At the r²SCAN+rVV10 level, MoF6 adsorbed on hexagonal-phase La2O3(0001) hydroxylated to 10.0 OH groups/nm² (simulation cell cross-section 1.20 nm²) (remark: includes a surface proton's move; the slab has a lower form; the surface has many forms, and lower ones may exist) shows a d_min(Mo_molecule–O_surface) of 1.76 Å, a d_min(F_molecule–La_surface) of 2.55 Å, a d_min(F_molecule–H_surface) of 1.76 Å, a max. Δd/d0 of the molecule's Mo-F bonds on adsorption of 12 % and a Q_Bader(adsorbate) of -0.82 e. According to r²SCAN+rVV10, MoCl5 adsorbed on a full inhibitor layer of acetic acid (bound by AcOH + OH* → C2H3O2* + H2O; 4.1 per nm²) on amorphous MoO3 with 4.1 OH per nm² (a model of molybdenum's native oxide) (1.46 nm² cell) (remark: a structure isn't fully relaxed; one patch of a glass that a learned potential made; the reference layer relaxed to a lower form) has a d_min(Mo_molecule–O_surface) of 2.06 Å, a precursor Mo height relative to the top of the undisturbed layer (highest heavy atom) of 0.9 Å and a Q_Bader(adsorbate) of -0.06 e. At the r²SCAN+rVV10 level, MoO2Cl2 adsorbed on Si0.5Ge0.5(100):OH,H with OH on Si and H on Ge in each dimer, alternating sides along the row (simulation cell cross-section 1.22 nm²) (remark: a lower, reacted state exists; one random arrangement of the alloy) shows a d_min(Mo_molecule–O_surface) of 2.36 Å, a d_min(O_molecule–H_surface) of 1.96 Å and a d_min(Cl_molecule–H_surface) of 2.57 Å. According to r²SCAN+rVV10, MoO2Cl2 adsorbed on rutile SnO2(110) terminated by 4.7 terminal and 4.7 bridging OH groups per nm² (simulation cell cross-section 1.29 nm²) (remark: sensitive to the slab's thickness) has a d_min(Mo_molecule–O_surface) of 2.19 Å, a d_min(O_molecule–H_surface) of 1.54 Å, a d_min(Cl_molecule–H_surface) of 2.38 Å, a max. Δd/d0 of the molecule's Mo-Cl bonds on adsorption of 6 % and a Q_Bader(adsorbate) of -0.12 e.